Calculated properties

Sc₂O₂ClBr in Pmm2, two-dimensional structure, N = 2 layers by HISS => computed smallest direct gap 5.629 eV, hole mass (harmonic mean over directions) 1.013 m_e
TaVO5 in P4/n by sX-LDA => computed smallest direct gap 3.120 eV